Within v2-sregTM, TiV₈Mo₃ (No. 156) is found to have a density of states N(E) averaged over approximately EF ± 0.4 eV of 0.796 states/eV per atom.
WCo₅PtAl (No. 38) was studied in PBEsol, where its density of states N(E) averaged over approximately EF ± 0.4 eV equals 1.184 states/eV per atom, its spin polarisation in the vicinity of the Fermi level equals -22.71 % and its largest on-site spin moment equals 0.732 Bohr magnetons.
Within HSE06+D3(BJ), InGaSe₂ (No. 187) is found to have a theoretical maximum gap around the Fermi energy of 1.264 eV and a theoretical energy gap between occupied and unoccupied states of 1.264 eV.
NbPd₂ (010) (No. 71) (thickness t = 9.8 Å) was studied in r²SCAN, where its vacuum work function equals 4.37 eV.
Within HSE06, RbTl₂ClBr₂ (No. 8) is found to have a theoretical VBM–CBM gap of 3.73 eV.
EuRu₂As₂ (101) (No. 139) (thickness t = 11.6 Å) was studied in HSE06, where its net magnetic moment μ equals 1.53 Bohr magnetons per atom.
Within r2SCAN+D3(BJ), zinc substituting for mercury (ZnHg) in Hg₂As₃Br (No. 15) (1 in every 12 substituted) (remark: doubtful: it includes the strain energy of another functional's geometry) is found to have an energy of substitution of -0.42 eV.
Within HISS, Mg₂CuAs₂O₈ (001) (No. 2) (thickness t = 12.4 Å) is found to have a net magnetic moment μ of 0.08 Bohr magnetons per atom.
Within HSE06, ScIrSn (101̄0) (No. 189) (thickness t = 13.0 Å) is found to have a theoretical VBM–CBM gap of 0.00 eV.
Within r²SCAN, a neutral vacancy on the scandium sublattice (VSc) (site 2 of 4) in Sc₇GaN₈ (No. 12) (32-atom cell, chemical potentials of the pure elements) is found to have a formation enthalpy of 10.13 eV.
Ca₂Pd₃Pt₃Al₄ (No. 65) was studied in TPSS (remark: doubtful), where its density of states N(E) averaged over approximately EF ± 0.4 eV equals 0.271 states/eV per atom.
MgSb₂F₈ (No. 12) was studied in HSE06+D3, where its electron band mass equals 1.26 m₀.
Ru₄Ni₃ (100) (No. 12) (thickness t = 8.5 Å) was studied in MS-PBEl (remark: doubtful: it includes the strain energy of another functional's geometry), where its surface formation energy equals 3.01 J/m².
Within MACE-MPA-0 (machine-learned potential), Li4NpO5 (I4/m) is found to have a formation enthalpy of -2.55 eV per atom.
Within PBEsol, Ti₂V₂Mn (110) (No. 139) (thickness t = 8.5 Å) is found to have a surface formation energy of 2.51 J/m².
Within LDA, RuRhCoAl (112̄0) (No. 156) (thickness t = 8.2 Å) is found to have a net magnetic moment μ of 0.54 Bohr magnetons per atom.
Within r²SCAN, Pb₂Mg₂As₂O₈ClF (No. 5) (remark: doubtful) is found to have a harmonic average of the effective mass of holes over crystal directions of 3.097 m₀.
Tl₂ReCl₂Br₄ (110) (No. 12) (thickness t = 23.0 Å) was studied in r²SCAN (remark: not the ground state), where its valence band maximum below the vacuum level equals 6.10 eV.
Within PBEsol, a slab model of the (101) surface of Pt₃Ga (ca. 9 Å thick, outermost platinum exchanged for cobalt) is found to have a vacuum work function of 4.96 eV.
Within r²SCAN, Ti₂PtAgAl₂ (112̄0) (No. 187) (thickness t = 4.4 Å) is found to have a surface formation energy of 1.66 J/m².
Within r2SCAN+SOC, TaAu₂Cu (No. 99) (remark: doubtful: it includes the strain energy of another functional's geometry) is found to have a formation enthalpy of -0.02 eV per atom.
Within r²SCAN, neutral antisite gallium on the phosphorus sublattice (GaP) (site 1 of 3) in In₃Ga₂P₅ (No. 44) (30-atom supercell) is found to have an average outward breathing displacement of the defect's nearest neighbours of 0.045 Å and a greatest distance moved by any host atom of 0.108 Å.
Within PET-MAD-S 1.6 (machine-learned potential), neutral antisite tungsten on the selenium sublattice (WSe) (site 2 of 4) in NbWMo₂Se₈ (No. 44) (24-atom cell, chemical potentials of the pure elements) (remark: doubtful: it includes the strain energy of another functional's geometry) is found to have a formation enthalpy of 5.01 eV.
Sc₃RuCo₂Sn₃ (No. 189) was studied in r²SCAN (remark: doubtful: it includes the strain energy of another functional's geometry), where its formation enthalpy equals -0.48 eV per atom.
A neutral B interstitial in Ni5Si (Pmmn) (24-atom cell) was studied in LDA, where its density of states N(E) averaged over approximately EF ± 0.4 eV equals 1.006 states/eV per atom, its total spin magnetic moment of the cell equals 0.000 Bohr magnetons and its largest on-site spin moment equals 0.000 Bohr magnetons.
Within PBEsol+DMFT, PdAuSnBi (112̄0) (No. 156) (thickness t = 8.6 Å) is found to have a theoretical VBM–CBM gap of 0.00 eV.
Within LDA, CaAl2Si2-type BaMg₂As₂ (112̄0) (thickness t = 13.4 Å) is found to have a theoretical minimum vertical band gap of 1.272 eV.
Within rVV10, a sheet of Ta2WS5Se (Cm) (1 layer) (remark: doubtful) is found to have a vacuum work function of 5.82 eV.
Ca₃TaN₃ (No. 63) was studied in r²SCAN, where its a-axis length equals 8.744 Å, its b-axis lattice constant equals 10.64 Å and its lattice parameter c equals 5.137 Å.
VCd3Ga3 (R-3m) was studied in r2SCAN+SOC, where its mean atomic volume equals 18.7 Å3/atom.
Within HSE06, Na substituting for Au in β-Ti3Au (Pm-3n) (1 in 8) is found to have an energy of substitution of 4.95 eV.
Within HSE06, Sb substituting for Pb in LiZrRhPb (F-43m) (1 in 8) is found to have a theoretical maximum gap around the Fermi energy of 1.530 eV and a theoretical energy gap between occupied and unoccupied states of 0.000 eV.